Q: What does r²SCAN+rVV10 give for WF6 adsorbed on bare In0.5Ga0.5As(110) (coverage 0.69 per nm², intact) (remark: the alloy is an ordered stand-in)?
A: The shortest W-As bond length between adsorbate and surface is 2.82 Å and the largest Δr(W–F) upon adsorption is 0.122 Å.